Calculated properties

Formula & System & Method & Result \\
\hline
transition state of the gas-phase reaction MoH2Cp2 + cyclo[CH2SiH2CH2SiH2] → MoH(CH2SiH2CH2SiH3)Cp2 & singlet path; second reactant: a molecular model of a carbosilane ring of two Si; surface modeled: a low-k organosilicate & ωB97X-D3(BJ) & length of the Mo-H bond being cleaved 2.05 Å; Mayer bond order of the breaking Mo–H bond 0.25; length of the Si-C bond being cleaved 2.90 Å; Mayer bond order of the breaking Si–C bond 0.16; r_Mo–C (forming bond) 3.24 Å; Mayer bond order of the developing molybdenum–carbon bond 0.22 \\
vapor-phase conversion of MoOCl3 and SiH2Cl2 into MoH(O)Cl2 and SiHCl3 by exchange of ligands & - & ωB97X-D3(BJ) & interatomic distance R(Mo-H) of the newly created bond in the first product 1.66 Å; MBO(Mo–H) for the new bond in the first product 0.95; Hirshfeld stockholder charge on the first product's molybdenum atom 0.72 e; interatomic distance R(Si-Cl) of the newly created bond in the second product 2.03 Å; Mayer bond order of the second product's new silicon–chlorine bond 1.22; Hirshfeld atomic charge of Si in the second reaction product 0.35 e \\
gas-phase reaction MoH2Cp2 + cyclo[NHSiH2NHSiH2] → MoH(NHSiH2NHSiH3)Cp2 & second reactant: a molecular model of a silazane ring of two Si; surface modeled: silicon nitride & ωB97X-D3(BJ) & length of the reacting Mo–H bond in the first reactant 1.67 Å; MBO of the reacting Mo–H bond in reactant 1 0.84; net charge on the Mo atom in reactant 1 by Hirshfeld partitioning 0.35 e \\
vapor-phase conversion of MoHCl4 and SiH4 into MoH2Cl3 and SiH3Cl by exchange of ligands & - & ωB97X-D3(BJ) & interatomic distance R(Mo-H) of the newly created bond in the first product 1.64 Å; MBO(Mo–H) for the new bond in the first product 0.83; Hirshfeld stockholder charge on the first product's molybdenum atom 0.56 e; interatomic distance R(Si-Cl) of the newly created bond in the second product 2.05 Å; Mayer bond order of the second product's new silicon–chlorine bond 1.13; Hirshfeld atomic charge of Si in the second reaction product 0.34 e \\